- ordered Ba0.5Sr0.5PdTe (Pc): PBE0 (remark: doubtful: it includes the strain energy of another functional's geometry) mixing energy relative to BaPdTe and SrPdTe in the I41md structure 5.617 meV per atom